Computed values

* beta-AuCd, +0.8% (001) biaxial strain: PET-MAD-S 1.6 (machine-learned potential) (remark: without LO-TO splitting) highest zone-center phonon frequency 114 cm-1